LiNbO3-type LiReO3: theory against experiment

Lattice constant c: calculated: r2SCAN meta-GGA 13.47 Å | expt.: 13.403 Å (LiNbO3 type, neutron powder diffraction)
Lattice constant a: calculated: r2SCAN meta-GGA 5.059 Å | expt.: 5.092 Å (LiNbO3 type, neutron powder diffraction); 5.096 Å (LiNbO3 type, X-ray powder diffraction)